First-principles data

When P on Se's site in MgZn7Se8 (F-43m) (an ordered alloy, on the 16e site with 3 Zn + 1 Mg neighbours at a mean 2.47 Å, in the growth that favours it most, with chemical potentials relative to the elements of -0.4 eV for P and -1.5 eV for Se) is calculated with r2SCAN with HSE06 band edges + a polaron self-interaction correction (remark: not checked against measurements), the formation energy in the 0 charge state with the Fermi level at the valence band maximum is 1.19 eV.